DFT results

Sr4La2Sb3O2 [I4/mmm] | r²SCAN+rVV10 | ħω_p: 2.04 eV | Fermi velocity v_F (rms): 3.54 ×10⁵ m/s | interconnect figure of merit ρλ: 45.6 ×10⁻¹⁶ Ω m² | lowest plasma frequency ω_p: 0.26 eV | ħω_p (max): 2.50 eV | ρλ product along the best axis: 30.6 ×10⁻¹⁶ Ω m²
Nb3Mo7 [C2/m] | DFT (r2SCAN) | ħω_p: 7.19 eV | Fermi velocity v_F (rms): 8.12 ×10⁵ m/s | interconnect figure of merit ρλ: 8.15 ×10⁻¹⁶ Ω m² | lowest plasma frequency ω_p: 6.99 eV | ħω_p (max): 7.39 eV | ρλ product along the best axis: 7.81 ×10⁻¹⁶ Ω m²
AuTeO4 [Cmmm] | r²SCAN+rVV10 | ħω_p: 2.56 eV | Fermi velocity v_F (rms): 3.13 ×10⁵ m/s | interconnect figure of merit ρλ: 25.3 ×10⁻¹⁶ Ω m² | lowest plasma frequency ω_p: 1.56 eV | ħω_p (max): 3.42 eV | ρλ product along the best axis: 14.7 ×10⁻¹⁶ Ω m²
tetragonal Cu5Rh4 [I4/mmm, No. 139] | DFT (r2SCAN) | ħω_p: 4.33 eV | Fermi velocity v_F (rms): 2.85 ×10⁵ m/s | interconnect figure of merit ρλ: 8.70 ×10⁻¹⁶ Ω m² | lowest plasma frequency ω_p: 4.32 eV | ħω_p (max): 4.34 eV | ρλ product along the best axis: 8.11 ×10⁻¹⁶ Ω m²